Calculated properties

r²SCAN+rVV10 run on boron thiophosphate (BPS₄) (P222, no. 16) finished: formation energy = -0.35 eV per atom
DFT (r2SCAN) run on VFe₄Ir (F4̄3m, no. 216) finished: site moments (V) = -2.07 μB, site moments (Fe) = 2.68 μB, site moments (Ir) = 0.60 μB
DFT (r2SCAN) run on MgAg₁₂In₃ (P4/mmm, no. 123) finished: reflectance (450 nm) = 63 %, reflectance (550 nm) = 79 %, reflectance (633 nm) = 87 %, reflectance (650 nm) = 88 %
DFT (r2SCAN) run on SrCr₂P₂ (I4/mmm, no. 139) finished: bulk modulus = 65 GPa